Computed values

Q: What does r2SCAN meta-GGA give for the neutral fluorine interstitial in rutile titanium dioxide (24-atom cell, O-rich) (remark: doubtful: it includes the strain energy of another functional's geometry)?
A: The energy of formation is 1.21 eV.

Q: What does MACE-MPA-0 (machine-learned potential) give for a neutral nitrogen vacancy (site 1 of 4) in alpha-silicon nitride (28-atom cell, Si-rich)?
A: The energy of formation is 2.81 eV.